* O2Sn (P63mc, No. 186), free-standing 2D crystal, 2 layers: rev-vdW-DF2 (remark: doubtful) EA 6.4 eV [experimental value: O2Sn (rutile, P42/mnm): electron affinity = 4.5 eV (approximate, from conduction band minimum versus vacuum)]
* HgLa (P4/mmm, No. 123), Ga atom occupying a Hg lattice site (Ga_Hg), under +3% of biaxial strain in the (001) plane, 1 in 16: PBEsol density of states within about 0.4 eV of the Fermi energy 1.115 states/eV per atom
* CdMg3SeTeS2 (Pmm2): PBEsol effective mass of electrons 0.20 m₀
* ordered Al0.75Ga0.25As (Pm-3m, No. 221): PET-OMat-S (machine-learned potential) GH 36.88 GPa, E_VRH 95.97 GPa, E_mix (ref. AlAs and GaAs, both Fm-3m) 3.904 meV atom⁻¹, VRH Poisson's ratio 0.301, vL (polycrystal) 5.115 km s⁻¹, speed of sound (shear waves, polycrystal) 2.729 km s⁻¹
* CdHfO3 (R3c, No. 161): vdW-DF2 atomic volume 14 Å³ per atom
* CuAu-ordered GaP0.5As0.5: r²SCAN atomic volume 21 Å³ per atom
* CuIn4Mn (I422, No. 97): PBE (remark: not the ground state) atomic volume 21 Å³ per atom
* CNTi4 (Cmmm, No. 65), Sn atom occupying a Ti lattice site (Sn_Ti) (next to 2 C and 1 N), 1 in 16: PBEsol density of states within about 0.4 eV of the Fermi energy 0.586 states/eV per atom